Simulation summary

trigonal CdZn3S4 [#156], (11-20) surface plane, thickness t = 7.8 Å / PBE+D3(BJ) (remark: doubtful: it includes the strain energy of another functional's geometry) / surface formation energy 0.65 J m-2